DFT results

niobium monophosphide (I4_1md, No. 109), unsupported 0.67-nm-thick nanosheet with (100) faces, made, 4 layers of atoms, upper face decorated with ordered oxygen adatoms (2.6 nm⁻²), J ∥ [001], T = 300 K by r2SCAN (remark: not checked against measurements; magnetic here, unlike the bulk, perhaps spuriously; functionals differ widely on its moments) → ballistic electrical conductance per unit width with a rigid -0.2 eV shift of the Fermi level 1.36 G₀/nm, ballistic electrical conductance per unit width with a rigid -0.1 eV shift of the Fermi level 1.83 G₀/nm, ballistic electrical conductance per unit width with a rigid +0.1 eV shift of the Fermi level 1.98 G₀/nm, ballistic electrical conductance per unit width with a rigid +0.2 eV shift of the Fermi level 1.67 G₀/nm
nickel disilicide (Fm-3m, No. 225), unsupported 0.62-nm-thick nanosheet with (111) faces, made, 6 atomic layers, Si termination top and bottom, bulk-truncated d_12(Si–Ni) = 0.78 Å, ordered H adatoms (8 nm⁻²) on the top face only, 300 K, I ∥ [10-1] by r2SCAN (remark: not checked against measurements; magnetic here, unlike the bulk, perhaps spuriously) → G_ball/W 4.63 G₀/nm, area-normalized ballistic conductance 0.578 ×10¹⁵ S/m², conductivity relative to bulk at the same constant relaxation time 1.02
titanium disilicide (Cmcm, No. 63), unsupported 1.82-nm-thick nanosheet with (110) faces, made, 32-layer slab, Si-terminated on both sides, outermost Si–Si interlayer spacing 0.40 Å before relaxation, transport along [1-10] at 300 K by r2SCAN (remark: not checked against measurements) → G_ball/W 4.67 G₀/nm, area-normalized ballistic conductance 0.199 ×10¹⁵ S/m², bulk-normalized ballistic conductance per area 0.836, conductivity relative to bulk at the same constant relaxation time 0.572